Computed values

crystal & system & theory & remark & C_Q(¹⁷O) [MHz] & electric field gradient asymmetry parameter \\
\hline
reduced-density amorphous InGaZnO4 (ρ = 5.24 g cm⁻³) & O atom (bonded to 2 In, 1 Ga and 1 Zn; 2.02 Å from the defect) at interstitial H (charge -1; as a hydroxyl; nearest metals Ga at 2.4 Å, Zn at 2.5 Å, Ga at 2.6 Å, Zn at 2.6 Å and Zn at 3.0 Å) & r2SCAN meta-GGA & such values missed their lab check; a learned potential made the glass; metals trap two of the electrons, and in HSE06 such forms are almost never as stable as charge +1; includes a lasting rearrangement of the glass & -3.19 & 0.52 \\